Calculated properties

HSE06 predicts that a rhodium-for-tin substitution in rutile SnO2 (space group P42/mnm) (charge +1, spin 1, about D2h symmetry, nucleus: Sn with 6 O at 2.05 to 2.10 Å, 3.2 Å from the atom with the most spin, mean of 2 alike) (remark: the isotropic part lacks core polarization) has an A(¹¹⁹Sn) principal value (smallest in magnitude) of 51.3 MHz, a ¹¹⁹Sn hyperfine A-tensor eigenvalue with the second-largest absolute value of 51.8 MHz and a largest-magnitude principal value of the ¹¹⁹Sn hyperfine tensor of 53.4 MHz.